Computed values

A Ga atom (bonded to 4 O; 3.48 Å from the defect) at an O vacancy holding one H (charge -1; as H on metal; the missing O was bonded to 2 In and 2 Ga; nearest metals Ga at 1.8 Å, Ga at 2.3 Å, In at 2.5 Å, Zn at 3.4 Å and In at 3.5 Å) in non-crystalline InGaZnO4 formed by cooling at 270 kelvin per picosecond was studied in LAK on r²SCAN geometries (remark: such values missed their lab check; a learned potential made the glass; the structure isn't a minimum in HSE06; it may ionize in a larger cell; metals trap two of the electrons, and in HSE06 such forms are almost never as stable as charge +1; includes a lasting rearrangement of the glass), where its C_Q(⁷¹Ga) equals 21.1 MHz.